DFT results

trigonal PdAuNiSn2 (P3m1), +1% biaxial strain in the (10-10) plane
functional: MACE-MPA-0 (machine-learned potential)
remark: without LO-TO splitting
maximum zone-center phonon frequency (no LO-TO splitting): 193 1/cm

trigonal PbSi2Ge3 (P3m1)
functional: PET-OMAD-S (machine-learned potential)
remark: without LO-TO splitting
maximum zone-center phonon frequency (no LO-TO splitting): 368 1/cm